Computed values

DFT-PBE gives AuCuSn2 (space group Imm2) (+1.5% biaxial strain in the (100) plane) a D(E) averaged from about 0.2 eV below to about 0.2 eV above E_F of 0.348 states/eV per atom, a strain energy of 2.641 meV/atom and a ⟨σ_∥⟩ (tension positive) of 1.348 GPa. DFT-PBEsol gives trigonal Ge3C (space group P3m1, trigonal) a D(E) averaged from about 0.2 eV below to about 0.2 eV above E_F of 0.159 states/eV per atom.